We ran PET-MAD-S 1.6 (machine-learned potential) on Au2AlGaSSe3 (space group P1) and found that its V/N is 24 Å³/atom.